First-principles data

[r2SCAN+rVV10] AsClF4 in P1: me* = 1.09 m_0